Formula & Case & Method & Remark & Fermi level below the valence band edge (undoped host with as many holes in jellium) [eV] \\
\hline
AlSb (F-43m) with Zn on 1.56% of the Al sites (2.7×10²⁰ cm⁻³) & periodic array of neutral dopants, at the undoped r2SCAN+rVV10 lattice, no spin-orbit coupling & LAK on r2SCAN geometries & not checked against measurements & 0.115 \\